{"formula": "NbWReS6", "case": "nanosheet, +1.2% in-plane biaxial strain", "xc": "HSE06@PBE", "E_vac − E_CBM [eV]": 4.2}
{"formula": "Ga3As2N", "case": "sheet", "xc": "r2SCAN", "E_vac − E_CBM [eV]": 4.3}
{"formula": "HgSnBr6", "case": "nanosheet", "xc": "r2SCAN", "E_vac − E_CBM [eV]": 5.2}
{"formula": "ZrSnS4", "case": "nanosheet", "xc": "LDA", "E_vac − E_CBM [eV]": 6.5}
{"formula": "MoO2", "case": "nanosheet", "xc": "r²SCAN+SOC", "E_vac − E_CBM [eV]": 5.9}
{"formula": "CrSBr", "case": "sheet, -2.4% uniaxial strain in its plane, at right angles to a shortest lattice vector", "xc": "MS2", "E_vac − E_CBM [eV]": 4.8}
{"formula": "AlBAs2", "case": "nanosheet", "xc": "PBE0@PBE", "E_vac − E_CBM [eV]": 2.9}
{"formula": "Ga4TeSeS2", "case": "nanosheet, +2% in-plane biaxial strain", "xc": "LDA", "remark": "doubtful", "E_vac − E_CBM [eV]": 4.5}